Calculated properties

an O vacancy with added H and F near the interface of amorphous HfO2 on amorphous In2O3 (0.6 Å into the amorphous In2O3 from interface 1) was studied in HISS (remark: one site in one model; not checked against measurements), where its binding energy (positive if bound) relative to a free H atom and a free F atom (charge 0 before and after) equals 7.09 eV.